Ge(100)-(2×1):H (one H on each dimer atom) after adsorbing 0.8 HCl per nm², 1.28 nm² cell | r²SCAN+rVV10 (remark: a rebuilt layer, which a real surface needn't reach; from a provisional projection) | mean ICOHP for H-Ge pairs where the added H binds to 1 Ge -5.95 eV | average covalent bond order ICOBI between H and Ge for newly added H bonded to 1 Ge 0.94